| Formula | Case | Method | Length of the Hf-Si bond created by the reaction, measured in the product [angstrom] |
|---|---|---|---|
| Si(100)-(2×1), with one H on each dimer atom | reaction Si-H* + HfI4 → Si-HfI3* + HI, 1.18 nm² cell | r2SCAN+rVV10 | 2.65 |